DFT results

Compound & Symmetry & Case & Theory & Remark & Result & expt. \\
\hline
ZrHf2S2Se4 & P3m1 & - & rVV10 & - & volume 25 Å^3/atom & - \\
AgCuZnSnTe4 & No. 82 & - & LDA & - & lowest optical phonon frequency at Γ (imaginary shown as negative) 41.95 1/cm & - \\
MgCd2Se3 & No. 36 & - & PET-OMAD-S (machine-learned potential) & without LO-TO splitting & highest phonon wavenumber at q = 0 (without LO–TO splitting) 273 1/cm & - \\
Ca2SnSe2S & No. 44 & - & MACE-MPA-0 (machine-learned potential) & - & GH 27.01 GPa; E_VRH 68.49 GPa; isotropic Poisson ratio (VRH) 0.268; polycrystalline longitudinal sound velocity 4.569 km s⁻¹; polycrystalline transverse sound velocity 2.573 km s⁻¹; elastic-constant Debye temperature TD 286.3 K & - \\
BaInN & No. 129 & - & r2SCAN & - & lowest optical phonon frequency at Γ (imaginary shown as negative) 57.53 1/cm & - \\
wurtzite BeSe & No. 186 & - & DD-r2SCANH & - & computed band-gap energy 4.6 eV & BeSe (F-43m): band gap 4.0 eV \\
Ti5Rh4Al & P4/mmm & - & PBEsol & without LO-TO splitting & highest phonon wavenumber at q = 0 (without LO–TO splitting) 330 1/cm & - \\
Sr4AlGa3O10 & No. 42 & on the lattice of Ca4AlGa3O10 & PBEsol & - & static εr 10 & - \\
TaMoN2 & No. 150 & - & HSEsol+SOC & - & volume 11 Å^3/atom & - \\
Hg3Zn2Te5 & I-4m2 & +2.4% uniaxial strain along [001] & PBEsol & - & energy relative to the unstrained structure 1.686 meV/atom; longitudinal stress in uniaxial tension (+) or compression (−) 0.731 GPa & - \\
HgPbZn3S3Te2 & No. 8 & - & HSE06 & - & mean bond length between the Pb site and its 4 nearest neighbours 2.955 Å & - \\
CaMg2Ga4 & No. 139 & - & r2SCAN+SOC & - & heat of formation -0.3 eV atom⁻¹ & - \\